formula  space group  system  functional  remark  result
Al3GaO4  C2  -1% biaxial strain in the (001) plane  PET-OMat-S (machine-learned potential)  -  cell volume per atom 13.0 Å^3/atom
Co7PdNi2  P3m1  -  DFT (PBEsol)  -  cell volume per atom 10.9 Å^3/atom
SrLi$_{4}$Ge$_{3}$  P4/mmm  -  MACE-MPA-0 (machine-learned potential)  -  bulk elastic modulus 24 GPa
Ca2In  Cmcm  at 1.5 GPa  DFT (PBEsol)  doubtful  electronic density of states near the Fermi level (within about 0.2 eV) 0.749 states/eV per atom
CoCrH$_{6}$  R$\bar{3}$  -  HSE06 hybrid DFT  -  net magnetization 0.38 μB/atom
ReSTe  F$\bar{4}$3m  -  DFT (PBEsol)  -  longitudinal sound velocity v$_{l}$ (polycrystalline) 3.963 km/s; speed of sound (shear waves, polycrystal) 2.259 km/s; Debye temperature from elastic wave velocities 270.9 K
CaCu$_{2}$TiS$_{4}$  I222  P = 3 GPa  r2SCAN meta-GGA  -  a-axis lattice constant 6.081 Å; unit-cell parameter b 6.566 Å; c lattice constant 7.460 Å; D$_{calc}$ 3.827 g/cm^3; average nearest-neighbour interatomic distance 2.326 Å
NbV$_{3}$  P4/nmm  -  HSE06 hybrid DFT  -  formation energy from the elements 0.03 eV/atom
Cs$_{2}$HfClBr$_{5}$  I4mm  using the Cs$_{2}$TiClBr$_{5}$ cell parameters  DFT (PBEsol)  doubtful  CBM effective mass 1.26 m0
CrFe5Al2  I4/mmm  +1.2% uniaxial strain along [001]  r2SCAN meta-GGA  doubtful: it relaxed to a cell whose proportions differ from the given one's by over 8%  cell volume per atom 12.4 Å^3/atom
marcasite-type RhN$_{2}$  -  -  DFT (PBEsol)  -  cell volume per atom 9.0 Å^3/atom
Cd$_{5}$Mg$_{2}$Se$_{7}$  R3m  -  r2SCAN meta-GGA  -  D$_{calc}$ 4.908 g/cm^3; average nearest-neighbour interatomic distance 2.619 Å; a-axis lattice constant 4.302 Å; c lattice constant 73.68 Å; average Mg-site bond length (4 nearest neighbors) 2.591 Å
Sb$_{2}$AsTe  R$\bar{3}$m  -  optB86b-vdW  doubtful: it includes the strain energy of another functional's geometry  formation energy from the elements 0.02 eV/atom
Mn$_{5}$In  Cmmm  -  vdW-DF-C09  doubtful: it includes the strain energy of another functional's geometry  formation energy from the elements 0.18 eV/atom
LaTiTaO$_{6}$  P$\bar{3}$1c  -  MN15  -  calculated E$_{g}$ 7.14 eV
Fe$_{4}$CoPd$_{2}$Ni  I4/mmm  +2.4% equibiaxial strain in (001)  DFT-LDA  -  calculated E$_{g}$ 0.00 eV
Nb$_{2}$Mg  I4/mmm  -  DFT (PBEsol)  -  bulk elastic modulus 95 GPa
MgGd$_{3}$O  R$\bar{3}$m  -  r2SCAN meta-GGA  -  electronic density of states near the Fermi level (within about 0.4 eV) 0.767 states/eV per atom; G$_{VRH}$ 41.52 GPa; E$_{VRH}$ 103.4 GPa; C$_{11}$ 124.8 GPa; C$_{12}$ 41.23 GPa; C$_{13}$ 38.32 GPa
GeBiSbSe$_{4}$  Cm  -  r2SCAN meta-GGA  doubtful: it includes the strain energy of another functional's geometry  relative energy vs. the Pm ordering with 67% heteroatomic pairs 2.506 meV atom⁻¹
Ru$_{9}$Pt  P$\bar{6}$m2  -  MACE-MPA-0 (machine-learned potential)  -  formation energy from the elements 0.02 eV/atom
Ta$_{3}$Mo$_{5}$  Imm2  P = 8 GPa  HSE06 hybrid DFT  -  cell volume per atom 15.8 Å^3/atom
TiMoTaC$_{3}$  P3m1  -2% uniaxial deformation along [0001]  M11-L  -  electronic density of states near the Fermi level (within about 0.2 eV) 0.421 states/eV per atom
LaMnC2  P41  -  PET-OMat-S (machine-learned potential)  -  cell volume per atom 14.1 Å^3/atom
Sr$_{2}$MgTe$_{3}$  P$\bar{3}$m1  P$\bar{3}$m1 ordered phase, 33% dissimilar pairs  DFT (PBEsol)  -  cell volume per atom 32.5 Å^3/atom